First-principles data

WIrRh (P21/m), (010) surface, 6.5 Å film
functional: r2SCAN+SOC
work function φ: 5.0 eV

MoFe₂Pt₃ (#123)
functional: WC
remark: doubtful: it includes the strain energy of another functional's geometry
ΔHf: -0.3 eV/atom

V₄MoPt₅ (#123), (110) surface plane, 3.8 Å thick
functional: GGA-PBEsol
E_surf: 2.8 J m⁻²

YRuGa5 (P4/mmm), neutral He interstitial, 28-atom cell
functional: r²SCAN
displacement d_max of the most displaced host atom: 0.093 Å